Calculated properties

When an ordered monolayer of the thiol C10H5F17S (R-SH → RS* + ½ H2, R = 1H,1H,2H,2H-perfluorodecyl) on bare Rh(111) surface (molecular coverage 2.68 nm⁻², 1 per periodic cell) is calculated with rev-vdW-DF2 (remark: this kind of calculation missed its lab check; such changes were mostly too negative), the overlayer-induced change in work function ΔW is -0.23 eV.
When an O atom (in C5O5W; bonded to C, and to Hf of the surface; one of 2 alike) of the adsorbed product of the step W(CO)6 → W(CO)5* + CO on hydroxylated monoclinic HfO2(-111), with 2.3 terminal OH and 2.3 bridging OH per nm² (coverage 0.76 per nm²) is calculated with PBEsol ΔSCF on r2SCAN+rVV10 geometries (remark: its lab check passed, but had no case like this; the product may have lower forms), the O 1s core ionization energy (relative to the vacuum level of the surface with no adsorbate, calibrated using one experimental peak) is 538.28 eV and the O 1s chemical shift referenced to the substrate's own O 1s line is 2.93 eV.